First-principles data

Q: What does GGA-PBEsol give for CaCu4Sb2 (P42/mnm)?
A: The average DOS within approximately ±0.4 eV of the Fermi level is 0.272 states/eV per atom.